Simulation summary

Formula  Space group  System  Method  Remark  Ionization potential [eV]  expt.
ilmenite CdTiO3(10-11)  R-3, #148  thickness t = 8.7 Å  r2SCAN  -  6.38  -
YAlN2(11-20)  R-3m, #166  thickness t = 9.6 Å  PBEsol  -  3.32  -
In6Se5S  Cm  sheet, 2 layers  PBE+D3(BJ)  doubtful  5.74  -
TiSSe  P63mc, #186  sheet, 3 layers thick  r2SCAN  doubtful  6.39  -
ordered HgSe0.5Te0.5(11-20)  P3m1, #156  thickness t = 8.9 Å  PBE+D3(BJ)  -  5.13  -
TlBiSeTe  R3m  (11-20) surface, 4.4 Å film  PBE0@PBE  -  5.45  -
zinc-blende Si0.5Ge0.5(110)  F-43m, #216  d_slab = 7.9 Å, hydrogen termination  WC  -  4.59  -
ordered Mo0.5W0.5S2  -  neutral S vacancy defect (next to 1 Mo and 2 W) in a sheet, 36-atom supercell  PBEsol  -  5.85  -
ordered Cd0.5Hg0.5S0.5Se0.5(11-20)  R3m, #160  thickness t = 8.5 Å  PBEsol  -  5.64  -
AlVO4  I-4m2  (100) surface, 3.7 Å film  PBE  -  7.77  -
PbCdSeTe  R3m  (11-20) surface, 6.5 Å film  LDA  -  5.15  -
α-Ga2O3(0001)  R-3c, #167  thickness t = 9.0 Å  PBEsol  -  6.95  -
CdCl2  P-4m2  sheet, 5 layers  PBE0@PBE  -  9.19  -
CdHgZnTe3(010)  Imm2, #44  thickness t = 4.5 Å  HSE06@PBE  -  5.62  -
SiSSe  P3m1  sheet, 3 layers  HSE06@PBE  doubtful  6.47  -
β-LiAsSe2(010)  -  thickness t = 8.1 Å  PW91  -  5.29  -
orthorhombic MgGeN2(100)  Pna21, #33  thickness t = 10.9 Å  LDA  -  5.10  -
ZnCl2  R-3m, #166  sheet, 1L  PBE+D3(BJ)  -  7.80  -
β-quartz BeF2(10-11)  -  thickness t = 13.3 Å  PBEsol  -  8.85  -
ZnS  -  (110) film, approximately 10 Å thick, with Te on the outermost S sites  BLYP+U  -  4.45  -
SiO2  Pna21  (010) surface, 10.6 Å film  PBE  -  8.01  SiO2 (amorphous): ionisation energy 9.4 eV
CuPt-ordered InGaP2  R3m  (11-20) surface, 4.0 Å film  HSE06@PBE  -  5.96  -
SnCdSeTe(11-20)  R3m, #160  thickness t = 6.5 Å  PBE  -  4.92  -
CrSiTe3  R-3, #148  sheet, 2 layers thick  HSE06  -  5.34  -